Computed values

| Crystal | Space group | System | Theory | Result |
|---|---|---|---|---|
| VMn<sub>2</sub>Se<sub>3</sub> | Pm, monoclinic | neutral Mn interstitial, 24-atom simulation cell | HSE06 | calculated largest E<sub>g</sub> near the Fermi energy 0.457 eV; calculated HOMO-LUMO energy gap ΔE<sub>HL</sub> 0.457 eV; maximum local spin moment 4.402 μ_B |
| Y2Ir3PdGa4 | P-4m2 | neutral Ga vacancy (site 1 of 3), 30-atom cell | LDA | electronic DOS in a window of about ±0.4 eV centered on the Fermi energy 0.509 states/eV per atom |